We ran CCSD(T)//ωB97X-D3(BJ) on the F-loss channel forming SiOF⁻ in DEA to gaseous SiOF2 (remark: not checked against measurements) and found that its thermodynamic threshold (T = 0 K) is 3.27 eV.
We ran PBE0-D3(BJ)//ωB97X-D3(BJ) on the gas-phase electron–BCl(OH2) collision process yielding the B(OH2)⁺ fragment ion, a neutral Cl atom and 2 free electrons (remark: not checked against measurements) and found that its thermodynamic threshold (T = 0 K) is 11.44 eV.
We ran B2GP-PLYP-D3(BJ)//ωB97X-D3(BJ) on the gas-phase dissociative electron attachment e⁻ + PtMe3(OH) → PtMe2(OH)⁻ + CH3 (remark: not checked against measurements) and found that its thermodynamic threshold (T = 0 K) is -0.13 eV.
We ran B2GP-PLYP-D3(BJ)//ωB97X-D3(BJ) on the gas-phase dissociative electron attachment e⁻ + SiCl3(NEtMe) → SiCl2(NEtMe)⁻ + Cl (remark: not checked against measurements) and found that its thermodynamic threshold (T = 0 K) is 2.46 eV.
When the electron-induced ion-pair dissociation of gaseous SiF3(NiPr2) into the SiF3⁻ anion and a rearranged NiPr2⁺ cation is calculated with r2SCAN-D4//ωB97X-D3(BJ) (remark: not checked against measurements), the thermodynamic threshold (T = 0 K) is 7.26 eV.
We ran r2SCAN-D4//ωB97X-D3(BJ) on the F⁻ + HfHF2⁺ ion-pair channel of gas-phase HfHF3 under electron impact (remark: not checked against measurements) and found that its thermodynamic threshold (T = 0 K) is 11.54 eV.
When the S⁻ + SiS⁺ ion-pair channel of gas-phase SiS2 under electron impact is calculated with r2SCAN-D4//ωB97X-D3(BJ) (remark: not checked against measurements), the thermodynamic threshold (T = 0 K) is 11.95 eV.
When the gas-phase dissociative ionization e⁻ + AlH(OMe) → AlH⁺ + OCH3 + 2 e⁻ is calculated with r2SCAN-D4//ωB97X-D3(BJ) (remark: not checked against measurements), the thermodynamic threshold (T = 0 K) is 11.57 eV.
When the gas-phase dissociative electron attachment e⁻ + nPrCHO → CH2CH2CHO + CH3⁻ (parent molecule: butanal) is calculated with B2GP-PLYP-D3(BJ)//ωB97X-D3(BJ) (remark: not checked against measurements), the thermodynamic threshold (T = 0 K) is 3.72 eV.
When the In⁺ + S + 2e⁻ channel of gas-phase InS electron ionization is calculated with CCSD(T)//ωB97X-D3(BJ) (remark: not checked against measurements), the thermodynamic threshold (T = 0 K) is 8.74 eV.
We ran ωB97M-V//ωB97X-D3(BJ) on the gas-phase dissociative electron attachment e⁻ + InMe2Br → InMe2⁻ + Br (remark: not checked against measurements) and found that its thermodynamic threshold (T = 0 K) is 2.53 eV.
When gas-phase dissociative attachment (e + Zn(GeH3)Cl → GeH3⁻ + ZnCl) is calculated with ωB97M-V//ωB97X-D3(BJ) (remark: not checked against measurements), the thermodynamic threshold (T = 0 K) is 1.33 eV.
When the gas-phase ion-pair formation e⁻ + CoCl2(OMe2) → CoCl2⁻ + Me2O⁺ + e⁻ is calculated with PBE0-D3(BJ)//ωB97X-D3(BJ) (remark: not checked against measurements), the thermodynamic threshold (T = 0 K) is 8.02 eV.
We ran CCSD(T)//ωB97X-D3(BJ) on dissociative ionization of gaseous PHF into PH + F⁺ + 2 e⁻ by electron impact (remark: not checked against measurements) and found that its thermodynamic threshold (T = 0 K) is 21.96 eV.
When the gas-phase dissociative electron attachment e⁻ + HfCp(OH) → HfCp + OH⁻ is calculated with CCSD(T)//ωB97X-D3(BJ) (remark: not checked against measurements; spin-contaminated), the thermodynamic threshold (T = 0 K) is 3.86 eV.
When the gas-phase dissociative electron attachment e⁻ + Si(tBu)Cl2 → SiCl2 + tBu⁻ is calculated with CCSD(T)//ωB97X-D3(BJ) (remark: not checked against measurements), the thermodynamic threshold (T = 0 K) is 1.74 eV.
We ran CCSD(T)//ωB97X-D3(BJ) on the gas-phase dissociative ionization e⁻ + TiHF2 → TiHF⁺ + F + 2 e⁻ (remark: not checked against measurements) and found that its thermodynamic threshold (T = 0 K) is 14.16 eV.
We ran B2GP-PLYP-D3(BJ)//ωB97X-D3(BJ) on gas-phase dissociative attachment (e + Pt(OAc)2 → OAc⁻ + Pt(OAc)) (remark: not checked against measurements) and found that its thermodynamic threshold (T = 0 K) is 1.64 eV.
We ran ωB97M-V//ωB97X-D3(BJ) on the gas-phase dissociative ionization e⁻ + nBu → CH3CH2CH2CH + H⁺ + 2 e⁻ (parent molecule: butyl radical) (remark: not checked against measurements; a ground state's spin is unsure) and found that its thermodynamic threshold (T = 0 K) is 18.04 eV.
We ran ωB97M-V//ωB97X-D3(BJ) on the gas-phase ion-pair formation e⁻ + Rh(hfac)(C2H4)2 → Rh(hfac)(C2H4)⁻ + C2H4⁺ + e⁻ (hfac: hexafluoroacetylacetonato) (remark: not checked against measurements) and found that its thermodynamic threshold (T = 0 K) is 10.09 eV.
We ran CCSD(T)//ωB97X-D3(BJ) on the gas-phase dissociative ionization e⁻ + Mo(CO)(N2) → Mo(N2) + CO⁺ + 2 e⁻ (remark: not checked against measurements; a ground state's spin is unsure; a ligand is only loosely held, with no true bond) and found that its thermodynamic threshold (T = 0 K) is 15.01 eV.
We ran PBE0-D3(BJ)//ωB97X-D3(BJ) on the gas-phase dissociative electron attachment e⁻ + GeH3(CF3) → GeH2(CF3) + H⁻ (remark: not checked against measurements) and found that its thermodynamic threshold (T = 0 K) is 2.91 eV.
We ran ωB97M-V//ωB97X-D3(BJ) on the F-loss channel forming TaF4(CO)⁻ in DEA to gaseous TaF5(CO) (remark: not checked against measurements) and found that its thermodynamic threshold (T = 0 K) is 3.77 eV.
We ran B2GP-PLYP-D3(BJ)//ωB97X-D3(BJ) on gas-phase negative ion formation via e⁻ + RuFCl → RuF + Cl⁻ (remark: not checked against measurements) and found that its thermodynamic threshold (T = 0 K) is 0.73 eV.